First-principles data

We ran r²SCAN+rVV10 on monoclinic CuMoTe$_{2}$S$_{6}$ in P2$_{1}$/m and found that its calculated density is 4.87 g/cm^3, its ΔE vs. competing phases is 241 meV/atom, its cohesive energy of the solid is 3.48 eV per atom and its D(E$_{F}$) is 0.40 per eV per atom.

We ran r²SCAN+U on monoclinic Li$_{2}$Ni$_{3}$O$_{5}$ in C2/m and found that its heat of formation is -1.44 eV per atom.

We ran DFT (r2SCAN) on LaMnFeCrN4 in Pmm2 and found that its maximum on-site magnetic moment is 3.14 μB, its magnetization is 0.00 T, its Fermi-level spin polarization magnitude is 0.00 % and its energy of the lowest non-ferromagnetic order relative to the ferromagnetic state is -99 meV per magnetic atom.

When monoclinic V$_{2}$MoO$_{7}$ in P2$_{1}$/c is calculated with r²SCAN+U+rVV10, the cell volume per atom is 10.6 Å3/atom.

We ran DFT (r2SCAN) on tetragonal Fe$_{2}$CoCu in P4/mmm and found that its calculated band-gap energy is 0.00 eV.

When the (101) surface of NaAgSn2F10·2H2O in P1 is calculated with DFT (r2SCAN), the surface energy γ is 0.20 J m-2.

We ran hybrid DFT (HSE06) on Mg3MoN4 in P1 and found that its calculated E$_{g}$^dir is 2.47 eV.

When monoclinic CoSi in P2$_{1}$/c is calculated with DFT (r2SCAN), the heat of formation is -0.45 eV per atom. As measured, CoSi (FeSi type, P213) has a formation enthalpy of -24 kcal/mol.

When Ba3Sr4Hf6V2As2O17 in I4/mmm (double counting: following, bands: pbesol, kelvin: 600) is calculated with PBEsol+DMFT at 600 K, paramagnetic, the calculated paramagnetic-phase band gap from dynamical mean-field theory is 0.0 eV, the local magnetic moment at long times in dynamical mean-field theory is 2.85 μB and the equal-time local moment from DMFT is 3.23 μB.

We ran diffusion Monte Carlo on cohesion (with LDA's fixed nodes) on rhombohedral Mg$_{3}$Be$_{4}$P$_{4}$S in R$\bar{3}$m and found that its diffusion Monte Carlo cohesive energy is 3.64 eV per atom.

When trigonal CoPdZrO$_{6}$ in P312 is calculated with r²SCAN+U, the calculated band-gap energy is 1.03 eV.

We ran r²SCAN+rVV10 on AgCuSbO4 in P2/c and found that its maximum on-site magnetic moment is 0.67 μB, its magnetization is 0.00 T and its energy of the lowest non-ferromagnetic order relative to the ferromagnetic state is -21.5 meV per magnetic atom.

We ran DFT (r2SCAN) on orthorhombic BaV$_{2}$Sb$_{2}$ in Pmm2 and found that its calculated band-gap energy is 0.00 eV.

We ran DFT (r2SCAN) on rhombohedral PtGeO$_{3}$ in R$\bar{3}$ and found that its calculated density is 5.73 g/cm^3, its ΔE vs. competing phases is 190 meV/atom and its cohesive energy of the solid is 4.72 eV per atom.

When trigonal Cu$_{2}$MnTe$_{2}$ in P$\bar{3}$m1 is calculated with DFT (r2SCAN), the maximum on-site magnetic moment is 4.43 μB, the magnetization is 0.00 T and the energy of the lowest non-ferromagnetic order relative to the ferromagnetic state is -17.4 meV per magnetic atom.

When orthorhombic ZnGeN$_{2}$ in Pna2$_{1}$ is calculated with hybrid DFT (HSE06), the total magnetic moment per atom is 0.00 μB/atom.